Crystal	Space group	Case	Method	Remark	γ_surf [J/m2]
HfSnO4	P2/c	(010) surface, 11.5 Å film	PBEsol	-	1.52
Pt₂La₂SbP(11-20) slab	P3m1, trigonal	8.8 Å thick film	SOGGA	doubtful: it includes the strain energy of another functional's geometry	1.18